## Ca₃MnO₄ [R3̄m], temperature: 300
HSE06 hybrid DFT results
HSE06-BTE ratio of four-phonon to total scattering for heat-conducting modes at T = 300 K: 19.0 %
MFP below which phonons contribute 50% of κ_lat at 300 K (HSE06, BTE): 6.2 nm

## Zr2WSi2 [P4/mbm], (221) surface
r2SCAN meta-GGA results
surface energy per unit area: 2.34 J/m2

## Sr₃Ga₃TaSi₂O₁₄ [P321]
r2SCANh results
remark: without LO-TO splitting
top zone-centre optical mode: 1011 1/cm

## La4Sn2O [I4/mmm]
r2SCAN meta-GGA results
shear modulus of elasticity: 30 GPa
Young's modulus: 79 GPa

## NdCuO2 [R-3m]
r2SCAN meta-GGA results
maximum directional lattice thermal conductivity at 300 K from the Boltzmann transport equation with r2SCAN: 7.16 W/mK

## Ag₂GeS₃(010) surface [Cc]
r2SCAN meta-GGA results
surface energy per unit area: 0.36 J/m2

## alpha-SrGeO₃
r2SCAN+rVV10 results
formation energy: -2.56 eV/atom

## Zr3NbC4 [R-3m]
r2SCAN meta-GGA results
absorption length at 30.4 nm (TDDFT): 7.1 nm
absorption length at 58.4 nm (TDDFT): 9.9 nm
R(30.4 nm) from TDDFT: 5.02 %
R(58.4 nm) from TDDFT: 23.5 %

## Nb₃BeC [Cmcm]
r2SCAN meta-GGA results
volume per atom: 13.8 Å^3/atom

## Tb₃GaC(210) surface [Pm3̄m]
r2SCAN meta-GGA results
surface energy per unit area: 1.35 J/m2

## VAl2 [I41/amd]
r2SCAN meta-GGA results
theoretical density: 4.04 g/cc
cohesive energy Ec: 4.20 eV/atom
N(EF): 0.45 per eV per atom

## Y₃AlSe₆ [Cmc2₁]
r2SCAN+rVV10 results
net magnetic moment μ: 0.00 Bohr magnetons per atom

## delta-MoN [P63mc]
r2SCAN, for the best-conducting or the mean polarisation results
remark: above a zero of ε1 at 2.11 eV that is too damped to count
lowest plasmon excitation energy (polarization-averaged or polarized along the best-conducting direction): 13.47 eV

## ThRe2Al10 [Cmcm]
r2SCAN meta-GGA results
theoretical density: 6.66 g/cc
formation energy with respect to competing phases: -20 meV/atom
cohesive energy Ec: 4.76 eV/atom
N(EF): 0.49 per eV per atom

## Heusler Co₂ZrAl(111) surface
r2SCAN meta-GGA results
surface energy per unit area: 2.50 J/m2

## Hg₂CdTe₂S [Cmc2₁], temperature: 300, mass of: S, mass: 79.0
Boltzmann equation in r2SCAN+rVV10, with S's mass set to 79 results
average lattice thermal conductivity at 300 K (BTE, r2SCAN) with the atomic mass of one element changed: 0.46 W/mK
largest eigenvalue of κ_lat (r2SCAN, phonon BTE, T = 300 K, one element's mass altered): 0.53 W/mK
minimum over directions of the lattice thermal conductivity κl at 300 K from r2SCAN Boltzmann transport with mass substitution on one element: 0.41 W/mK
lattice thermal conductivity anisotropy κ_max/κ_min at 300 K with one element's mass changed (BTE, r2SCAN): 1.27
κ_lat (avg., isotopically pure, 300 K, r2SCAN-BTE, mass of one element modified): 0.46 W/mK
average frequency-normalised phonon broadening at 300 K from Boltzmann transport in r2SCAN with a modified mass for one element: 7.80 %

## Zr₃Ga₅ [Cmcm]
r2SCAN, with independent particles results
extinction coefficient k of the film at 193 nm: 2.89
thin-film refractive index (n) at λ = 193 nm: 1.57
thickness giving an optical density (OD) of 3 at a wavelength of 193 nm: 37 nm

## Ga2SbP [P-4m2]
HSEsol results
electronic part of the relative permittivity (εel): 11.44
frequency of the lowest-lying optic mode at the zone centre: 78 1/cm
maximum zone-center phonon frequency with LO-TO splitting: 354 1/cm

## SrBi3Fe3TiO12 [R3]
HSE06 hybrid DFT results
HSE06 bulk modulus: 108 GPa
shear modulus (HSE06): 47 GPa
HSE06 Young's modulus: 123 GPa

## Li₂EuSiS₄ [I4̄2m]
r2SCAN meta-GGA results
formation energy: -1.56 eV/atom

## ν-DyBO₃ [P1̄], gap: HSE06, wavelength: 589, thickness: 500
an independent-particle absorption spectrum (r2SCAN, shifted to HSE06's gap) results
remark: 4f levels left out
calculated offset of the absorption edge above Eg: 0.22 eV
real part of the complex refractive index at 589 nm: 1.82
birefringence value (Δn) at λ = 589 nm: 0.101

## rutile-type ZrO₂
r2SCAN meta-GGA results
formation energy: -3.68 eV/atom
experiment: ZrO2 (phase not stated): formation enthalpy = -1097 kJ/mol (298 K)

## Cu₂InBSe₄ [I4̄]
Boltzmann equation in r2SCAN results
ratio of coherence conductivity κc to total lattice thermal conductivity κL at 300 K (BTE with the r2SCAN functional): 4.15 %
r2SCAN Boltzmann-transport lattice thermal conductivity anisotropy (highest/lowest direction) at 300 K: 1.03
300 K lattice thermal conductivity (LTC) in the lowest-κ direction from r2SCAN Boltzmann transport calculations: 3.23 W/mK
mean relative phonon linewidth at 300 K (BTE, r2SCAN): 3.09 %
κl,avg (300 K, phonon BTE, r2SCAN): 3.30 W/mK

## Ge₂Se₃ [R3̄m], temperature: 300, grain: 20
Boltzmann equation in PET-MAD, on a structure that the potential relaxed and DFT didn't results
remark: without scattering by electrons; metallic, and in good metals electrons carry most of the heat; the lattice part leaves out scattering by electrons, so may be too high
average κL at 300 K (MLIP, BTE): 3.08 W/mK
κL,avg (300 K, isotopically pure, BTE, MLIP): 3.13 W/mK
orientationally averaged lattice thermal conductivity κ_lat with grain-boundary scattering (d = 20 nm, T = 300 K, ML potential, BTE): 1.77 W/mK

## Ba₃Nb₂O₇ [I4/mmm], temperature: 300
Boltzmann equation in PET-OMat, on a structure that the potential relaxed and DFT didn't results
avg. phonon linewidth/frequency (300 K, BTE, ML potential): 2.22 %
off-diagonal share of the lattice thermal conductivity at 300 K in an MLIP-based BTE calculation: 5.67 %
Γ_4ph/Γ_total of heat-carrying modes (300 K, BTE, ML potential): 8.6 %
mean free path above which phonons carry half of the heat at 300 K (Boltzmann transport, machine-learned potential): 32.2 nm

## Ca₄NiO₆ [R3̄c]
HSE06 hybrid DFT results
calculated VBM–CBM gap: 3.04 eV

## TlSbTeO6 [Imma], no spin
r2SCAN meta-GGA results
calculated minimum direct energy gap: 2.42 eV

## Zn₃BeSe₄ [R3m]
r2SCAN meta-GGA results
calculated VBM–CBM gap: 2.29 eV

## Cs2AgInCl6 double perovskite [Fm-3m]
r2SCAN meta-GGA results
r2SCAN-calculated ε_inf: 3.37

## BaHfN₂ [P4/nmm]
r2SCAN meta-GGA results
volume per atom: 18.0 Å^3/atom

## pseudobrookite-type Al₂TiO₅
r2SCANh results
volume per atom: 10.1 Å^3/atom

## WSi [P2₁3]
r2SCAN, for the best-conducting or the mean polarisation results
remark: above a zero of ε1 at 1.75 eV that is too damped to count
lowest plasmon excitation energy (polarization-averaged or polarized along the best-conducting direction): 23.52 eV